Simulation summary

- MnP-type palladium monogermanide(001) surface [Pnma], 12.7 Å thick: DFT-PBEsol near-Fermi-level density of states (DOS, window half-width ≈ 0.2 eV) 0.443 states/eV per atom
- GaTaTe4 [P2/m]: PBE+D3(BJ) a-axis lattice constant 6.235 Å, b 3.660 Å, lattice parameter c 7.149 Å, volumetric mass density 7.752 g/cm3, nearest-neighbor distance averaged over all atoms 2.779 Å, lattice angle β of the conventional cell 92.37 deg
- Bi2Sb2TeSe5, isolated sheet: DFT-HSE06 (remark: doubtful: it includes the strain energy of another functional's geometry) mixing energy relative to isostructural BiSbTe3 and BiSbSe3 sheets 19.75 meV/atom
- Hf2ZrTiO8 [P2/m]: MACE-MPA-0 (machine-learned potential) formation energy per atom -3.50 eV atom⁻¹